Q: What does BEEF-vdW on rescaled rev-vdW-DF2 geometries give for Cu_Mo in MoSi₂(112) (tetragonal, Si-terminated, site depth 3.1 Å) (remark: the same calculation in rev-vdW-DF2 missed its lab check on pure metals)?
A: The substitution energy of Cu for Mo relative to bulk Cu and bulk Mo is 2.47 eV and the energy of segregation from the corresponding site 5.0 Å deep to this site (negative if favorable) is -0.48 eV.